Calculated properties

## β-silicon nitride, substitutional C on the Si site (C_{Si}), charge +1, spin 1/2, about Cs symmetry, nucleus: N with 3 Si at 1.73 to 1.75 Å, 2.77 Å from the atom with the most spin, mean of 2 alike
r²SCAN on HSE06 geometries results
CQ(¹⁴N): -1.80 MHz
spin density integrated over the atom's Voronoi cell: 0.076 electrons